Calculated properties

Q: What does GGA-PBEsol give for Bi1 Ge1 K1 (R3m)?
A: The B_0 is 25 GPa.

Task: estimate the r²SCAN result for ZnTiF6 (Fm-3m) (-3% biaxial strain in the (001) plane) (remark: without LO-TO splitting).
Answer: top zone-centre optical mode 743 1/cm